Simulation summary

B on N's site next to a vacancy of N in h-BN (P63/mmc) (at the measured lattice, charge 0, spin 1/2, about Cs symmetry) was studied in DFT-HSE06, where its net spin on all the B atoms equals 0.83 electrons and its net spin on all the N atoms equals 0.17 electrons.